* monoclinic HfZrCl8 (space group P2, monoclinic): PBE+D3(BJ) (remark: doubtful) electron band mass 6.63 m_e
* fluorite-type purple plague, Zn(Au) center, substituted fraction x = 1/16: r²SCAN+D3(BJ) (remark: doubtful) substitution energy 1.3 eV